{"formula": "MgZn2S3", "sg": "Cmc21", "xc": "PBEsol+D3", "remark": "doubtful: it includes the strain energy of another functional's geometry", "ΔHf [eV/atom]": -1.08}
{"formula": "CrNi2", "sg": "I4/mmm", "xc": "DFT-LDA", "ΔHf [eV/atom]": -0.05}
{"formula": "Y3Ru2Al9", "sg": "Immm", "case": "neutral missing Al atom (VAl) (9-fold site), 42-atom cell", "xc": "BEEF-vdW", "average DOS within approximately ±0.4 eV of the Fermi level [states/eV per atom]": 0.474}
{"formula": "In2GaAlS6", "sg": "C2/c", "case": "Zn substituting for Ga (ZnGa), 1 in 4", "xc": "DFT (r2SCAN)", "lattice parameter a [angstrom]": 11.56, "cell length b [angstrom]": 15.51, "unit cell dimension c [angstrom]": 5.930, "mean dopant–neighbour distance over the 4 closest atoms [angstrom]": 2.335, "relative variation of the volume per atom [%]": -0.731}
{"formula": "TaW2Mo", "sg": "Immm", "xc": "PET-OMat-S (machine-learned potential)", "remark": "without LO-TO splitting", "highest Γ-point phonon frequency [cm^-1]": 245}
{"formula": "CaAg2Sn", "sg": "Pmmn", "case": "(001) surface, 10.6 Å film", "xc": "v2-sregTM", "computed bandgap energy [eV]": 0.00}
{"formula": "Ti2CuAl3", "sg": "P63/mmc", "case": "(10-10) surface, 8.9 Å film", "xc": "DFT (PBEsol)", "computed bandgap energy [eV]": 0.00}
{"formula": "In7AlSb8", "sg": "Amm2", "xc": "DFT (r2SCAN)", "lattice parameter a [angstrom]": 9.205, "cell length b [angstrom]": 9.209, "unit cell dimension c [angstrom]": 12.98}
{"formula": "MgHfPt2Sb2", "sg": "I-42d", "case": "(110) surface, 11.1 Å film", "xc": "DFT (r2SCAN)", "electron work function [eV]": 4.20}
{"formula": "TaPd", "sg": "P4/nmm", "case": "Cd substituting for Ta (CdTa), 1 in 16", "xc": "hybrid DFT (HSE06)", "ΔE_sub [eV]": 1.06}
{"formula": "monoclinic ZrO2", "case": "Bi substituting for Zr (BiZr), 1 in 16", "xc": "DFT (PBEsol)", "ΔE_sub [eV]": 8.23}
{"formula": "Co4NiAl5", "sg": "P4/mmm", "case": "(110) surface, 4.0 Å film", "xc": "DFT (r2SCAN)", "average nearest-neighbor distance [angstrom]": 2.441, "extent of the slab's atomic coordinates along the surface normal [angstrom]": 2.157, "closest atom–atom distance [angstrom]": 2.437}
{"formula": "HfWO4", "sg": "P4/nmm", "case": "(100) surface, 7.1 Å film", "xc": "DFT (r2SCAN)", "remark": "doubtful: the cells may differ in a second way, such as a distortion that only some of them made, so their differences needn't come from the stated change", "specific surface energy [J m-2]": 1.17}
{"formula": "Pd3AgCu2", "sg": "P4/mmm", "case": "neutral H in an interstitial position (H_i), 24-atom cell, from the pure elements", "xc": "r2SCAN+SOC", "formation energy [eV]": -0.10}
{"formula": "chalcopyrite CuGaSe2", "case": "Na substituting for Cu (NaCu), 1 in 8", "xc": "DD-RSH-CAM", "computed largest Eg near the Fermi energy [eV]": 1.801, "computed gap between the highest occupied and lowest unoccupied levels [eV]": 1.801, "experimental value": "undoped CuGaSe2 (chalcopyrite, I-42d): band gap = 1.67 eV (direct)"}
{"formula": "Y6MoO12", "sg": "R-3", "case": "P substituting for O (PO) (next to 4 Y), 1 in 36", "xc": "DFT (r2SCAN)", "ΔE_sub [eV]": 7.86}